According to DFT (PBEsol), Ag substituting for Zn (site 2 of 3) in Zn2SiO4-V (Imma) (1 in 8) has a substitution energy of 3.69 eV. According to PET-OMAD-S (machine-learned potential), Sn at the vanadium position in Ti3VC2N2 (#123) (1 of 4 replaced) has a substitution energy of 5.24 eV. At the hybrid DFT (HSE06) level, In at the Hg position (site 2 of 2) in CdHg3Zn4Te8 (#25) (1 of 6 replaced) (remark: doubtful: it includes the strain energy of another functional's geometry) shows a substitution energy of 0.55 eV. At the OFR2 level, Y at the Sr position in SrTi4O8 (#166) (1 of 4 replaced) (remark: doubtful: it includes the strain energy of another functional's geometry) shows a substitution energy of -0.01 eV. According to PET-OMat-S (machine-learned potential), Hf substituting for Ti in TiBi4 (C2/c) (1 in 6) has a substitution energy of 0.14 eV. At the DFT (PBEsol) level, Au at the Pt position (site 1 of 4) in Ti2Pt9Ge (#123) (1 of 18 replaced) shows a substitution energy of 0.83 eV. According to DFT (r2SCAN), Bi at the C position in copper(I) tetracyanoborate (CuBC4N4) (#215) (1 of 16 replaced) (remark: doubtful) has a substitution energy of 4.10 eV. According to hybrid DFT (HSE06), W at the Ta position in Zr3TaSi2 (#42) (1 of 6 replaced) has a substitution energy of 0.97 eV. At the PET-OMat-S (machine-learned potential) level, Ti at the In position in chalcopyrite copper indium telluride (1 of 10 replaced) shows a substitution energy of 0.07 eV. At the r2SCAN+D3(BJ) level, W at the Mo position in V3Mo (#225) (1 of 8 replaced) shows a substitution energy of 0.09 eV. At the r2SCAN+D3(BJ) level, S at the O position (site 2 of 5) in Y2VO5 (#15) (1 of 20 replaced) shows a substitution energy of 2.89 eV. At the SevenNet-l3i5 (machine-learned potential) level, Pt at the As position in enargite (Cu3AsS4) (1 of 4 replaced) shows a substitution energy of 0.27 eV.